Simulation summary

1. polar orthorhombic (Pca21) Hf0.5Zr0.5O2 with Mg on 3.12% of the cation sites and W on 3.12% of the cation sites, fully relaxed, one Hf15Zr15MgWO64 SQS, uniform switching through the tetragonal P4_2/nmc structure: HSE06 on r²SCAN+rVV10 geometries (remark: not checked against measurements; the tetragonal structure is no minimum here, so the path may pass by others) ferroelectric switching energy barrier 49.6 meV per formula unit
2. the reaction Zr(CH3O)(MeCp)2(CH3)* → Zr(cyclo[C(CH2)CHCHCHCH])(CH3O)(MeCp)(CH3)* + H* on Al-terminated D023-ZrAl3(110): optB88-vdW//rev-vdW-DF2 (remark: this method puts whole depositions too far uphill) ΔEr (each adsorbed species calculated separately) -0.03 eV
3. indium gallium oxide (amorphous, 1 In per 1 Ga), O atom (neighbours Ga at 1.85 Å (which has 4 O), In at 2.10 Å (5 O), In at 2.18 Å (6 O); 3.98 Å from the defect) at an O vacancy (charge +2; the missing O was bonded to 3 Ga; nearest metals Ga at 2.0 Å, Ga at 2.2 Å, Ga at 2.3 Å, Ga at 3.2 Å and In at 3.5 Å), spectral broadening 1 eV, measured ZnO peak used as the energy calibration standard: r²SCAN with half a core hole (remark: such values missed their lab check; a learned potential made the glass) oxygen K-edge absorption peak energy (5th of 5 peaks) 544.0 eV
4. H-covered GaN(000-1) surface, reaction SiH2Cl2(g) + H* → SiH2Cl* + HCl(g) (exchange with a surface group; the molecule's Cl atom bonds to the surface group's H atom, and the rest of the molecule stays on the surface) at a surface N atom, θ(H) = 3/4, in-plane cell area 1.05 nm²: HSE06-D3(BJ)//r²SCAN+rVV10 (remark: not checked against measurements) pre-reaction adsorption energy, negative when bound -1.98 eV, overall reaction energy, from separated reactants to separated products 0.11 eV
5. indium gallium oxide (amorphous, 1 In per 5 Ga), In atom (with a share of the trapped electrons; neighbours O at 2.10, 2.16 and 2.24 Å; nearest metal Ga at 2.64 Å; 1.35 Å from the defect) at an O vacancy (charge 0; the missing O was bonded to 1 In and 2 Ga; nearest metals In at 1.4 Å, Ga at 1.5 Å, Ga at 2.5 Å, In at 3.4 Å and Ga at 3.6 Å): r2SCAN (remark: not checked against measurements; a learned potential made the glass; with the core hole its sign may differ) initial-state In 1s binding energy relative to the average for indium in the defect-free film 0.48 eV, In 1s binding energy shift without final-state effects, relative to the same atom in the absence of the defect 0.45 eV
6. a shorted capacitor of polar (Pca21) Hf0.5Zr0.5O2 (001) between Si-ended CoSi2(001) electrodes, 8 cation planes thick, ordered alloy, fluorite-type CoSi2 strained to fit the film, abrupt single-domain model, polarization counted from cubic fluorite, with 1/2 N added for each outermost cation at its top interface, polarized away from the top interface: RPBE on r²SCAN+rVV10 geometries (remark: not checked against measurements; the electrode is strained by up to 5.1%; includes any change in the interface's reconstruction) energy of the N-enriched interface relative to the stoichiometric one (N2 reservoir at 0 K, no corrections) -1.04 eV per N added
7. OsAl [Pm-3m], platinum diffusion via vacancies, substituting for Os, as a complex with a vacant Os site: r2SCAN (remark: not checked against measurements) vacancy–solute binding energy, positive for attraction 0.20 eV
8. amorphous In-Zn oxide (In:Zn = 2:1), O atom (bonded to 3 In and 1 Zn; 3.17 Å from the defect) at interstitial H (charge +1; as a hydroxyl; nearest metals In at 2.6 Å, Zn at 2.6 Å, In at 2.7 Å, In at 2.7 Å and In at 3.0 Å): HSE06 on r²SCAN geometries (remark: such values missed their lab check; a learned potential made the glass; includes a lasting rearrangement of the glass) electric quadrupole coupling constant C_Q of the O-17 nucleus 2.59 MHz